According to r2SCAN, the nitrogen self-interstitial complexed with substitutional boron on the gallium site (N_i–B_Ga) in wurtzite GaN (P6_3mc, #186) (charge +1, Cs symmetry, local vibrational mode: the 2nd highest of 8) has a share of the mode's kinetic energy (on the defect's B) of 0.54, a share of the mode's kinetic energy (on an N 1.60 Å from the defect's B) of 0.15, a share of the mode's kinetic energy (on an N 1.61 Å from the defect's B) of 0.12, a share of the mode's kinetic energy (on an N 1.65 Å from the defect's B) of 0.07 and an angle of the motion from the c axis (for the defect's B) of 81 degrees.